Calculated properties

| Compound | Symmetry | Method | V/N [Å^3/atom] |
|---|---|---|---|
| Ag₂Pt₅ | I4/mmm, #139 | PET-MAD-S 1.6 (machine-learned potential) | 15.9 |
| LaNi₂B₂ | C2/c, #15 | r²SCAN | 13.1 |